First-principles data

r2SCAN+rVV10 run on C20H17NO in P-1 finished: EFG tensor eigenvalue Vzz for O = -17.7 ×10²¹ V/m², EFG asymmetry (O) = 0.21, absolute value of eQV_zz/h at the oxygen nucleus = 11.0 MHz, highest zero-field quadrupole resonance frequency of the O nuclei = 3.26 MHz, EFG tensor eigenvalue Vzz for N = -9.00 ×10²¹ V/m², EFG asymmetry (N) = 0.21